{"formula": "the La adatom on La-terminated C15 Al2La(100)", "case": "ideal cut, lowest-energy termination", "xc": "RPBE", "remark": "the same calculation in r2SCAN missed its lab check on pure metals' adatoms; its lowest form is La on Al's site plus Al adatom; uses lower magnetic states in which it wasn't relaxed; this ideal face wouldn't be stable in equilibrium", "migration barrier counted from the lowest metastable state on its path (along the faster of two perpendicular surface axes) [eV]": 0.14}
{"formula": "Zr adatom on C49 ZrSi2(001) (Si/Zr-terminated)", "case": "bulk-terminated surface", "xc": "GGA-PBEsol", "remark": "the same calculation in r2SCAN missed its lab check on pure metals' adatoms; its lowest form is Zr on Si's site plus Si adatom; a lower path may exist; uses lower magnetic states in which it wasn't relaxed; this ideal face wouldn't be stable in equilibrium", "migration energy perpendicular to [100] referenced to the lowest metastable state on the path [eV]": 3.24, "saddle-point energy for hopping across [100], referenced to the unreconstructed defect [eV]": 3.27}
{"formula": "orthorhombic Al3Ni intermetallic", "sg": "Pnma", "case": "V_Al defect", "xc": "RPBE", "remark": "the same calculation in r2SCAN missed its lab check on diffusion in compounds", "Em (∥ c) from the lowest metastable minimum on the path [eV]": 0.30}
{"formula": "hexagonal Al5W intermetallic", "sg": "P6322", "case": "Al_W-V_W pair", "xc": "GGA-PBEsol", "remark": "the same calculation in r2SCAN missed its lab check on diffusion in compounds; its lowest form is Al vacancy plus 2 × Al on W's site", "Em (∥ c) from the lowest metastable minimum on the path [eV]": 4.23}
{"formula": "Al-site vacancy at the Al/Cu-terminated (100) facet of CuAl (C2/m)", "case": "most stable ideal bulk termination, β = 125° cell setting", "xc": "RPBE", "remark": "the same calculation in r2SCAN missed its lab check on pure metals' adatoms; its lowest form is Al vacancy plus Cu vacancy plus Cu adatom; this ideal face wouldn't be stable in equilibrium", "migration energy perpendicular to [0-10] referenced to the lowest metastable state on the path [eV]": 1.37, "saddle-point energy for hopping across [0-10], referenced to the unreconstructed defect [eV]": 1.33}
{"formula": "Al3Ti", "sg": "I4/mmm", "case": "interstitial Ti, D022 structure", "xc": "GGA-PBEsol", "remark": "the same calculation in r2SCAN missed its lab check on diffusion in compounds; its lowest form is Ti on Al's site plus Al interstitial", "Em (∥ c) from the lowest metastable minimum on the path [eV]": 1.83, "Esp − E_unrec (∥ c), saddle point minus unreconstructed defect [eV]": 0.86}